First-principles data

[r2SCAN] rhombohedral LaAlO3 (R-3c, rhombohedral), (Ca_{La}–N_{O}) defect complex (remark: the host may rearrange around Ca_La–N_O(+1)): E(2+/+) - E_VBM = 0.55 eV, E(+/-) - E_VBM = 0.85 eV
[DD-RSH-CAM] pyrite-type PtP2 (Pa-3, cubic), v_{P}: E(2-/3-) - E_VBM = 1.12 eV, E_CBM - E(2-/3-) = 0.27 eV
[PBE0] m-HfO2, (Ba_{Hf}–C_{O}) defect complex (remark: the host may rearrange around Ba_Hf–C_O(+6); Ba_Hf–C_O(+6) may not be converged; the host may rearrange around Ba_Hf–C_O(+4); Ba_Hf–C_O(+4) may not be converged): E(6+/4+) - E_VBM = 0.80 eV
[HSE06] chalcopyrite CdSiAs2, P_{Si} (remark: further charges may be stable): E(+/-) - E_VBM = 1.24 eV, E_CBM - E(+/-) = 0.19 eV